Calculated properties

tetragonal MoRuAl (space group I4mm, tetragonal), (110) slab, 4.2 Å film by r²SCAN -> work function 4.69 eV
tetragonal YSc4 (space group I4/m, tetragonal), (110) slab, 20.7 Å film by r²SCAN -> work function 3.06 eV
cubic VRuRhZn (space group F-43m, cubic), (110) slab, 8.4 Å film by r²SCAN+SOC -> work function 4.75 eV
D019 Ti3Sn (space group P63/mmc), (10-11) surface, 10.3 Å film by r²SCAN -> work function 3.48 eV
orthorhombic Ti5Co6Ni (space group Immm, orthorhombic), (001) slab, 5.9 Å film by GGA-PBEsol -> work function 4.50 eV
monoclinic Ta4W3Mo4 (space group C2/m, monoclinic), (110) slab, 8.9 Å film by HSE -> work function 4.56 eV
tetragonal Sc5AuAl4 (space group P4/mmm, tetragonal), (110) slab, 9.5 Å film by r²SCAN -> work function 3.60 eV
monoclinic Zr2IrP (space group P2_1/m, monoclinic), (010) slab, 7.6 Å film by LDA -> work function 3.58 eV
PdIn2, (111)-oriented slab, about 7 Å thick by rVV10 -> work function 4.32 eV
tetragonal MnPd4Cu4 (space group I4/mmm, tetragonal), (110) slab, 11.1 Å film by HSE -> work function 4.78 eV
CaIrIn4 (space group Pmma), (001) surface, 14.9 Å film by GGA-PBEsol -> work function 3.50 eV
tetragonal Sr2Ca (space group I4/mmm, tetragonal), (110) slab, 11.6 Å film by HSE12 -> work function 2.59 eV